According to DFT (PBEsol), PbGe [P63mc] (+1.5% biaxial strain in the (11-20) plane, other dimensions held) has a mean density of states in a window of roughly ±0.2 eV centred on E$_F$ of 0.191 states/eV per atom, an average electron speed at the Fermi level of 4.795 10⁵ m/s, a strain energy per atom of 4.328 meV/atom and a half-trace of the in-plane stress tensor (compression negative) of 1.411 GPa. At the r2SCAN meta-GGA level, NbWS2Te2 [P3m1] (-0.5% uniaxial strain along [1-100]) shows a mean density of states in a window of roughly ±0.2 eV centred on E$_F$ of 0.608 states/eV per atom. At the PBE0+D3(BJ) level, Cu$_2$Ti$_3$TeP$_6$O$_{24}$ [R3, no. 146] ((0001) plane strained biaxially by +1.5%) shows a computed band gap of 2.97 eV. According to SevenNet-0 (machine-learned potential), VCr$_2$Sn [Fm$\bar{3}$m, no. 225] has an average volume per atom of 14.1 Å³/atom.